Calculated properties

compound & theory & remark & E$_{c}$ − E$_{F}$ at the interface [eV] & E$_{F}$ − E$_{v}$ at the interface [eV] \\
\hline
film of RuAl(100) [Pm$\bar{3}$m] on PbCl$_{2}$(001) [Pnma], lattice match 4 & r2SCAN+rVV10 with HSE06 band edges & this method failed a lab check: a barrier's change between two metals on one substrate & 1.18 & 3.07 \\